Computed values

| Crystal | Space group | Case | Functional | Remark | Computed energy gap [eV] |
|---|---|---|---|---|---|
| AlLaSe$_2$ | Cm, no. 8 | under 1.5 GPa pressure | GW (G₀W₀@r²SCAN) | doubtful | 1.03 |
| Pt$_2$SnSSe$_5$ | P3m1, no. 156 | biaxial ε$_∥$ = +3%, (0001) plane | LDA+SOC | - | 0.00 |